Formula; Space group; Functional; Result
As₂Ni₂Sr; I4/mmm, #139; GGA-PBEsol; ΔHf -0.70 eV/atom
samarium disilicate; P2₁/c, #14; AMSET (on r2SCAN's bands); "μn (photodiode) 3.0 cm²/Vs; photodiode hole mobility μh 1.5 cm²/Vs"